formula  space group  system  method  DOS within ~0.2 eV of EF [states/eV per atom]
UMoC₂ (001) surface  Pnma, #62  film thickness 11.0 Å  PBEsol  1.112